First-principles data

K$_2$PtS$_{15}$ (Cc) by r2SCAN+rVV10 → electron density of states mass 3.8 m_e, effective density of conduction states at 300 K 1.8e+20 per cm³, distance to the next conduction band 0.00 eV, hole mass 5.5 m_e, hole density of states mass 5.7 m_e, effective density of valence states at 300 K 3.4e+20 per cm³
lithium peroxide (Cmce) by r2SCAN → electron density of states mass 3.3 m_e, effective density of conduction states at 300 K 1.5e+20 per cm³, distance to the next conduction band 0.00 eV, hole mass 2.2 m_e, hole density of states mass 2.6 m_e, effective density of valence states at 300 K 1e+20 per cm³
KSmMgCl6 (P-31c) by r2SCAN+rVV10 → electron density of states mass 4.2 m_e, effective density of conduction states at 300 K 2.2e+20 per cm³, distance to the next conduction band 0.00 eV, hole mass 7.8 m_e, hole density of states mass 15 m_e, effective density of valence states at 300 K 1.4e+21 per cm³
rhombohedral UCe3Li3Se8 (R-3m) by r2SCAN+rVV10 → electron density of states mass 7.0 m_e, effective density of conduction states at 300 K 4.7e+20 per cm³, distance to the next conduction band of its spin 0.08 eV, distance to the conduction bottom of the other spin 0.67 eV, hole density of states mass 21 m_e, effective density of valence states at 300 K 2.5e+21 per cm³
C14H14B2N2NiO8S4 (P-1) by r2SCAN+rVV10 → electron density of states mass 7.0 m_e, effective density of conduction states at 300 K 4.6e+20 per cm³, distance to the next conduction band 0.22 eV, hole mass 6.4 m_e, hole density of states mass 7.2 m_e, effective density of valence states at 300 K 4.9e+20 per cm³
CsW$_3$Br$_3$Cl$_4$ (P$\bar{3}$1c) by r2SCAN+U+rVV10 → electron density of states mass 4.9 m_e, effective density of conduction states at 300 K 2.7e+20 per cm³, distance to the next conduction band 0.00 eV, hole mass 9.5 m_e, hole density of states mass 8.6 m_e, effective density of valence states at 300 K 6.3e+20 per cm³
AcCoIO6 (P312) by r2SCAN → electron density of states mass 1.3 m_e, effective density of conduction states at 300 K 3.9e+19 per cm³, distance to the next conduction band of its spin 0.05 eV, hole density of states mass 31 m_e, effective density of valence states at 300 K 4.3e+21 per cm³, distance to the next valence band of its spin 0.00 eV
NaYRuH$_6$ (F$\bar{4}$3m) by r2SCAN → electron density of states mass 1.4 m_e, effective density of conduction states at 300 K 4.1e+19 per cm³, distance to the next conduction band 1.33 eV, hole mass 27 m_e, hole density of states mass 49 m_e, effective density of valence states at 300 K 8.5e+21 per cm³
Hf$_7$ZrO$_{16}$ (P$\bar{1}$) by r2SCAN → electron density of states mass 2.1 m_e, effective density of conduction states at 300 K 7.9e+19 per cm³, distance to the next conduction band 0.24 eV, hole mass 2.6 m_e, hole density of states mass 3.8 m_e, effective density of valence states at 300 K 1.8e+20 per cm³
Na$_2$CeYTe$_4$ (P2/m) by r2SCAN+rVV10 → electron density of states mass 1.8 m_e, effective density of conduction states at 300 K 6.1e+19 per cm³, distance to the next conduction band of its spin 0.01 eV, hole density of states mass 27 m_e, effective density of valence states at 300 K 3.4e+21 per cm³, distance to the next valence band of its spin 0.75 eV
iron vanadate (C2/m) by r2SCAN+U → electron density of states mass 7.1 m_e, effective density of conduction states at 300 K 4.8e+20 per cm³, distance to the next conduction band of its spin 0.02 eV, hole mass 3.0 m_e, hole density of states mass 5.5 m_e, effective density of valence states at 300 K 3.2e+20 per cm³
SrGeS$_3$ (C2/m) by r2SCAN+rVV10 → electron density of states mass 3.4 m_e, effective density of conduction states at 300 K 1.6e+20 per cm³, distance to the next conduction band 0.14 eV, hole mass 1.1 m_e, hole density of states mass 1.0 m_e, effective density of valence states at 300 K 2.6e+19 per cm³
cobalt hydroxychloride (C2/m) by r2SCAN+U → electron density of states mass 27 m_e, effective density of conduction states at 300 K 3.6e+21 per cm³, distance to the next conduction band of its spin 0.01 eV, distance to the conduction bottom of the other spin 0.01 eV, hole mass 2.3 m_e, hole density of states mass 1.5 m_e
K2Mn3(HPO3)4 (R-3m) by r2SCAN+U → electron density of states mass 5.1 m_e, effective density of conduction states at 300 K 2.9e+20 per cm³, distance to the next conduction band of its spin 0.22 eV, hole mass 26 m_e, hole density of states mass 14 m_e, effective density of valence states at 300 K 1.3e+21 per cm³
CaSn$_2$O$_4$ (Imma) by r2SCAN → electron density of states mass 0.61 m_e, effective density of conduction states at 300 K 1.2e+19 per cm³, distance to the next conduction band 0.91 eV, hole mass 0.88 m_e, hole density of states mass 1.5 m_e, effective density of valence states at 300 K 4.6e+19 per cm³
TaOI$_2$Cl (C2/m) by r2SCAN+rVV10 → electron density of states mass 5.7 m_e, effective density of conduction states at 300 K 3.4e+20 per cm³, distance to the next conduction band 0.17 eV, hole mass 1.0 m_e, hole density of states mass 1.7 m_e, effective density of valence states at 300 K 5.5e+19 per cm³
YO$_2$ (P$\bar{1}$) by r2SCAN → electron density of states mass 4.4 m_e, effective density of conduction states at 300 K 2.3e+20 per cm³, distance to the next conduction band of its spin 4.25 eV, distance to the conduction bottom of the other spin 4.21 eV, hole mass 3.1 m_e, hole density of states mass 2.1 m_e
Tl$_2$HgUBr$_8$ (P2/m) by r2SCAN+U → electron density of states mass 12 m_e, effective density of conduction states at 300 K 1.1e+21 per cm³, distance to the next conduction band of its spin 0.30 eV, distance to the conduction bottom of the other spin 0.88 eV, hole mass 2.3 m_e, hole density of states mass 1.5 m_e
Cs2Sb4S7 (P21/c) by r2SCAN+rVV10 → electron density of states mass 0.90 m_e, effective density of conduction states at 300 K 2.1e+19 per cm³, distance to the next conduction band 0.00 eV, hole mass 2.5 m_e, hole density of states mass 3.1 m_e, effective density of valence states at 300 K 1.4e+20 per cm³
Ca$_3$NiCl$_8$ (R$\bar{3}$m) by r2SCAN+U+rVV10 → electron density of states mass 6.0 m_e, effective density of conduction states at 300 K 3.7e+20 per cm³, distance to the next conduction band of its spin 0.01 eV, hole mass 2.9 m_e, hole density of states mass 4.3 m_e, effective density of valence states at 300 K 2.2e+20 per cm³
C10H16N2O3S4 (C2/c) by r2SCAN+rVV10 → electron density of states mass 8.9 m_e, effective density of conduction states at 300 K 6.6e+20 per cm³, distance to the next conduction band 0.00 eV, hole mass 24 m_e, hole density of states mass 16 m_e, effective density of valence states at 300 K 1.6e+21 per cm³
monoclinic UCe2Tl2S6 (C2/m) by r2SCAN+rVV10 → electron density of states mass 12 m_e, effective density of conduction states at 300 K 1.1e+21 per cm³, distance to the next conduction band of its spin 0.21 eV, hole density of states mass 23 m_e, effective density of valence states at 300 K 2.8e+21 per cm³, distance to the next valence band of its spin 0.01 eV
Cu2FeCrO4 (P-3m1) by r2SCAN+U → electron density of states mass 5.8 m_e, effective density of conduction states at 300 K 3.5e+20 per cm³, distance to the next conduction band of its spin 0.00 eV, distance to the conduction bottom of the other spin 1.39 eV, hole mass 2.2 m_e, hole density of states mass 10 m_e
Li$_3$Ni$_2$OsO$_6$ (C2/m) by r2SCAN+U → electron density of states mass 7.0 m_e, effective density of conduction states at 300 K 4.6e+20 per cm³, distance to the next conduction band of its spin 0.37 eV, hole mass 7.0 m_e, hole density of states mass 14 m_e, effective density of valence states at 300 K 1.3e+21 per cm³